perovskite SrTiO3 with 6 Ba for Sr and 6 Zr for Ti in 8 formula units, one quasi-random cell, stress-free, space group Cm, pseudocubic axes a ≤ b ≤ c
functional: DFT (PBEsol)
remark: not checked against measurements; omits the quantum motion that keeps real SrTiO3 non-polar; includes local shifts around the defects
average polar shift of Ti in the a direction: 0.035 Å
average polar displacement of Ti along b: 0.035 Å
mean polar off-centring of titanium along the c axis: 0.163 Å

anatase TiO₂ supercell of 16 formula units with 1 Ga and 1 V substituting for Ti, most stable configuration found, fully relaxed cell, P1 symmetry, ideal anatase axes with a ≤ b
functional: DFT (PBEsol)
remark: not checked against measurements; includes local shifts around the defects
average polar shift of Ti in the a direction: 0.006 Å
average polar displacement of Ti along b: 0.005 Å
mean polar off-centring of titanium along the c axis: 0.000 Å